Computed values

HSE06 ΔSCF on r2SCAN+rVV10 geometries run on hydroxylated monoclinic ZrO2 (-111) facet with 4.5 μ-OH groups per nm², surface Zr atom (bonded to 6 O and H; 1.3 Å below the adsorbate-free surface's top heavy atom) beside reacted B2H6 (rearranged), coverage 0.75 per nm² (remark: its lab check passed, but had no case like this; other products may be lower; less sure for a transition metal in a compound) finished: Zr 3d5/2 core-level shift with respect to the substrate line = 0.44 eV